According to r2SCAN+SOC, Y substituting for Na in NaTh3 (Pm-3m) (1 in 8) has an electronic density of states near the Fermi level (within about 0.4 eV) of 1.345 states/eV per atom.
At the DFT (PBEsol) level, La2Mg17 (No. 166) shows an electronic density of states near the Fermi level (within about 0.4 eV) of 0.466 states/eV per atom.
According to HSE06@PBE, α-quartz silicon(IV) oxide(0001) (No. 154) (7.4 Å film) has an ionization energy of 9.8 eV. In the lab, SiO2 (amorphous) shows an ionisation energy of 9.4 eV.
According to r2SCAN meta-GGA, TaW2 (No. 69) has an electronic density of states near the Fermi level (within about 0.2 eV) of 0.428 states/eV per atom and an average electron speed at the Fermi level of 7.901 10⁵ m/s.
At the r2SCAN+rVV10 level, a neutral W-site vacancy in TaWS4 (No. 164) (36-atom cell) shows an electronic density of states near the Fermi level (within about 0.4 eV) of 0.344 states/eV per atom.
At the PBEsol+D3(BJ) level, a neutral Al-site vacancy (site 2 of 2) in In3GaAl2As6 (No. 156) (36-atom cell) shows a calculated ε(lowest unoccupied) − ε(highest occupied) of 0.000 eV.
According to PET-MAD-S 1.6 (machine-learned potential), La2Mg3Cd5 (No. 38) has a volume per atom of 25 Å3/atom.
At the DFT (PBE) level, CuAs2(100) (No. 58) (11.9 Å film) shows an average nearest-neighbor distance of 2.389 Å, a geometric slab thickness excluding atomic radii of 10.96 Å and a minimum nearest-neighbour distance of 2.299 Å.